Computed values

Zr-substituted rutile TiO₂ (6 Zr_Ti per 8-f.u. cell), one quasirandom arrangement, vanishing stress tensor, sp. gr. Cm, ideal rutile crystal axes labeled so that a ≤ b
functional: r2SCAN+rVV10
remark: not checked against measurements; undoped rutile TiO2 comes out much too soft; includes local shifts around the defects
mean polar off-centring of titanium along the a axis: 0.106 angstrom
avg. Ti polar shift ∥ b: 0.106 angstrom
average c-axis polar displacement of titanium atoms: 0.010 angstrom

Ruddlesden-Popper phase Ca₃Ti₂O₇, stress-free crystal, space group 36 (Cmc21), undistorted RP cell directions, a no longer than b
functional: DFT (PBEsol)
remark: not checked against measurements
mean polar off-centring of titanium along the a axis: 0.053 angstrom
avg. Ti polar shift ∥ b: 0.053 angstrom
average c-axis polar displacement of titanium atoms: 0.000 angstrom

Ruddlesden-Popper-type Sr₄Ti₃O₁₀ with 1 La and 1 Al substituting for Sr and Ti, respectively, per 2 formula units, lowest arrangement found, stress-free, space group C2, the ideal Ruddlesden-Popper cell's axes a ≤ b
functional: r2SCAN+rVV10
remark: not checked against measurements; includes local shifts around the defects
mean polar off-centring of titanium along the a axis: 0.000 angstrom
avg. Ti polar shift ∥ b: 0.000 angstrom
average c-axis polar displacement of titanium atoms: 0.004 angstrom

perovskite CaTiO3 with 1 La for Ca and 1 N for O in 8 formula units, lowest arrangement found, stress-free, space group P1, pseudocubic axes a ≤ b ≤ c
functional: DFT (LDA)
remark: not checked against measurements; functionals disagree on how polar it is; includes local shifts around the defects
mean polar off-centring of titanium along the a axis: 0.009 angstrom
avg. Ti polar shift ∥ b: 0.019 angstrom
average c-axis polar displacement of titanium atoms: 0.003 angstrom

rutile TiO2 with 1 Al for Ti and 1 interstitial H in 8 formula units, lowest arrangement found, (110) film at +2% biaxial strain, space group P1, the ideal rutile cell's axes a ≤ b
functional: DFT (PBEsol)
remark: not checked against measurements; undoped rutile TiO2 comes out much too soft; includes local shifts around the defects
mean polar off-centring of titanium along the a axis: 0.039 angstrom
avg. Ti polar shift ∥ b: 0.044 angstrom
average c-axis polar displacement of titanium atoms: 0.106 angstrom

rutile TiO2 with 2 Y for Ti and 1 O vacancy in 8 formula units, lowest arrangement found, (110) film clamped to the lattice of IrO2, space group P1, the ideal rutile cell's axes a ≤ b
functional: DFT (LDA)
remark: not checked against measurements; the rutile cell is partly reconstructed; functionals disagree on how polar it is; for one orientation of the dopants; undoped rutile TiO2 comes out much too soft; includes local shifts around the defects
mean polar off-centring of titanium along the a axis: 0.036 angstrom
avg. Ti polar shift ∥ b: 0.003 angstrom
average c-axis polar displacement of titanium atoms: 0.074 angstrom

Ruddlesden-Popper Sr4Ti3O10 with 2 Al for Ti and 1 O vacancy in 2 formula units, lowest arrangement found, stress-free, space group Amm2, the ideal Ruddlesden-Popper cell's axes a ≤ b
functional: DFT (LDA)
remark: not checked against measurements; its symmetry isn't settled; includes local shifts around the defects
mean polar off-centring of titanium along the a axis: 0.000 angstrom
avg. Ti polar shift ∥ b: 0.000 angstrom
average c-axis polar displacement of titanium atoms: 0.033 angstrom
polarization estimated from nominal ionic charges: 2.4 μC/cm2

rutile TiO₂ supercell (12 formula units) containing 1 oxygen vacancy and 2 La substituting for Ti, lowest-energy configuration found, relaxed to zero stress, space group P1, parent rutile axes with a ≤ b
functional: DFT (PBEsol)
remark: not checked against measurements; the rutile cell is probably only metastable; the rutile cell is partly reconstructed; the rutile cell can't hold a distortion that may lower it; an anion lies between two sites, so this means little; undoped rutile TiO2 comes out much too soft; includes local shifts around the defects
mean polar off-centring of titanium along the a axis: 0.123 angstrom
avg. Ti polar shift ∥ b: 0.142 angstrom
average c-axis polar displacement of titanium atoms: 0.084 angstrom

perovskite-type SrTiO₃ in which calcium replaces 1 of the strontium atoms in 8 formula units, stress-free, space group P1, pseudocubic axes a ≤ b ≤ c
functional: r2SCAN+rVV10
remark: not checked against measurements; functionals disagree on whether it's polar; omits the quantum motion that keeps real SrTiO3 non-polar; includes local shifts around the defects
mean polar off-centring of titanium along the a axis: 0.040 angstrom
avg. Ti polar shift ∥ b: 0.042 angstrom
average c-axis polar displacement of titanium atoms: 0.008 angstrom

rutile-phase TiO₂, pseudomorphic (100) film on MoO₂, C2 symmetry, referred to the ideal rutile axes
functional: r2SCAN+rVV10
remark: not checked against measurements; undoped rutile TiO2 comes out much too soft
mean polar off-centring of titanium along the a axis: 0.000 angstrom
avg. Ti polar shift ∥ b: 0.000 angstrom
average c-axis polar displacement of titanium atoms: 0.001 angstrom
polarization estimated from nominal ionic charges: 0.2 μC/cm2

rutile TiO₂ supercell (12 formula units) containing 1 oxygen vacancy and 2 Dy substituting for Ti, lowest-energy configuration found, relaxed to zero stress, space group P1, parent rutile axes with a ≤ b
functional: r2SCAN+rVV10
remark: not checked against measurements; the rutile cell is partly reconstructed; the rutile cell can't hold a distortion that may lower it; undoped rutile TiO2 comes out much too soft; includes local shifts around the defects
mean polar off-centring of titanium along the a axis: 0.037 angstrom
avg. Ti polar shift ∥ b: 0.048 angstrom
average c-axis polar displacement of titanium atoms: 0.018 angstrom

N-substituted anatase TiO₂ with 2 of the O atoms replaced and 1 removed in every 16 formula units, zero-stress geometry in Pm, lowest-energy atomic arrangement found, directions of the perfect anatase cell, taking a ≤ b
functional: DFT (PBEsol)
remark: not checked against measurements; an anion lies between two sites, so this means little; includes local shifts around the defects
mean polar off-centring of titanium along the a axis: 0.000 angstrom
avg. Ti polar shift ∥ b: 0.038 angstrom
average c-axis polar displacement of titanium atoms: 0.031 angstrom
polarization estimated from nominal ionic charges: 8.7 μC/cm2

perovskite SrTiO3 with 1 Zn for Ti and 2 Ta for Ti in 4 formula units, lowest arrangement found, stress-free, space group P1, pseudocubic axes a ≤ b ≤ c
functional: r2SCAN+rVV10
remark: not checked against measurements; functionals disagree on whether it's polar; omits the quantum motion that keeps real SrTiO3 non-polar; includes local shifts around the defects
mean polar off-centring of titanium along the a axis: 0.011 angstrom
avg. Ti polar shift ∥ b: 0.001 angstrom
average c-axis polar displacement of titanium atoms: 0.007 angstrom

perovskite BaTiO3 with 1 Ga for Ti and 1 Nb for Ti in 8 formula units, lowest arrangement found, stress-free, space group Cm, pseudocubic axes a ≤ b ≤ c
functional: DFT (PBEsol)
remark: not checked against measurements; includes local shifts around the defects
mean polar off-centring of titanium along the a axis: 0.063 angstrom
avg. Ti polar shift ∥ b: 0.063 angstrom
average c-axis polar displacement of titanium atoms: 0.114 angstrom

coherent, periodic (111) multilayer of perovskite-phase SrTiO₃ and CaHfO₃, 2 and 2 cation planes in turn, stress-free, space group R3, pseudocubic axes a ≤ b ≤ c
functional: DFT (LDA)
remark: not checked against measurements; omits the quantum motion that keeps real SrTiO3 non-polar
mean polar off-centring of titanium along the a axis: 0.091 angstrom
avg. Ti polar shift ∥ b: 0.091 angstrom
average c-axis polar displacement of titanium atoms: 0.091 angstrom

perovskite SrTiO3 with 1 Hf for Ti in 4 formula units, (110) film clamped to the lattice of SrRuO3, space group P1, pseudocubic axes a ≤ b
functional: DFT (PBEsol)
remark: not checked against measurements; for one orientation of the dopants; omits the quantum motion that keeps real SrTiO3 non-polar; includes local shifts around the defects
mean polar off-centring of titanium along the a axis: 0.057 angstrom
avg. Ti polar shift ∥ b: 0.053 angstrom
average c-axis polar displacement of titanium atoms: 0.056 angstrom

rutile TiO2 with 4 Sn for Ti in 8 formula units, one quasi-random cell, stress-free, space group Cm, the ideal rutile cell's axes a ≤ b
functional: DFT (PBEsol)
remark: not checked against measurements; undoped rutile TiO2 comes out much too soft; includes local shifts around the defects
mean polar off-centring of titanium along the a axis: 0.056 angstrom
avg. Ti polar shift ∥ b: 0.056 angstrom
average c-axis polar displacement of titanium atoms: 0.006 angstrom

rutile TiO₂ supercell (12 formula units) containing 1 oxygen vacancy and 2 Y substituting for Ti, stress-free Pm cell, most stable ordering found, in the frame of the ideal rutile cell with a ≤ b
functional: DFT (PBEsol)
remark: not checked against measurements; the rutile cell can't hold a distortion that may lower it; functionals disagree on whether it's polar; its symmetry isn't settled; undoped rutile TiO2 comes out much too soft; includes local shifts around the defects
mean polar off-centring of titanium along the a axis: 0.046 angstrom
avg. Ti polar shift ∥ b: 0.046 angstrom
average c-axis polar displacement of titanium atoms: 0.025 angstrom

perovskite-type SrTiO₃ in which barium replaces 1 of the strontium atoms in 4 formula units, (001) film at +1% biaxial strain, space group Pmm2, pseudocubic axes a ≤ b
functional: DFT (PBEsol)
remark: not checked against measurements; for one orientation of the dopants; its symmetry isn't settled; omits the quantum motion that keeps real SrTiO3 non-polar; includes local shifts around the defects
mean polar off-centring of titanium along the a axis: 0.103 angstrom
avg. Ti polar shift ∥ b: 0.103 angstrom
average c-axis polar displacement of titanium atoms: 0.000 angstrom

TiO₂ (anatase, 8 f.u.) with Ti partially replaced by 1 La and 1 Ta, lowest-energy config. found, stress σ = 0, s.g. P1, ideal anatase axes a ≤ b
functional: r2SCAN+rVV10
remark: not checked against measurements; includes local shifts around the defects
mean polar off-centring of titanium along the a axis: 0.026 angstrom
avg. Ti polar shift ∥ b: 0.005 angstrom
average c-axis polar displacement of titanium atoms: 0.081 angstrom

rutile TiO2 with 1 Al for Ti and 1 Ta for Ti in 8 formula units, lowest arrangement found, (110) film clamped to the lattice of MoO2, space group Cm, the ideal rutile cell's axes a ≤ b
functional: r2SCAN+rVV10
remark: not checked against measurements; for one orientation of the dopants; undoped rutile TiO2 comes out much too soft; includes local shifts around the defects
mean polar off-centring of titanium along the a axis: 0.002 angstrom
avg. Ti polar shift ∥ b: 0.002 angstrom
average c-axis polar displacement of titanium atoms: 0.020 angstrom

Ruddlesden-Popper Sr4Ti3O10, (001) film at +3% biaxial strain, space group Aea2, the ideal Ruddlesden-Popper cell's axes a ≤ b
functional: r2SCAN+rVV10
remark: not checked against measurements; the Ruddlesden-Popper cell can't hold tilts that may lower it
mean polar off-centring of titanium along the a axis: 0.121 angstrom
avg. Ti polar shift ∥ b: 0.121 angstrom
average c-axis polar displacement of titanium atoms: 0.000 angstrom

rutile TiO₂ supercell (16 formula units) containing 1 oxygen vacancy and 2 Al substituting for Ti, film orientation: (110), strain: 50% of that for lattice match to SnO₂, configuration: lowest-energy found, space group: Cm, axes: ideal rutile (a ≤ b)
functional: DFT (LDA)
remark: not checked against measurements; the rutile cell can't hold a distortion that may lower it; for one orientation of the dopants; undoped rutile TiO2 comes out much too soft; includes local shifts around the defects
mean polar off-centring of titanium along the a axis: 0.034 angstrom
avg. Ti polar shift ∥ b: 0.034 angstrom
average c-axis polar displacement of titanium atoms: 0.091 angstrom

anatase TiO2 with 1 Ga for Ti and 1 P for Ti in 8 formula units, lowest arrangement found, stress-free, space group P1, the ideal anatase cell's axes a ≤ b
functional: r2SCAN+rVV10
remark: not checked against measurements; includes local shifts around the defects
mean polar off-centring of titanium along the a axis: 0.010 angstrom
avg. Ti polar shift ∥ b: 0.011 angstrom
average c-axis polar displacement of titanium atoms: 0.012 angstrom
polarization estimated from nominal ionic charges: 12.9 μC/cm2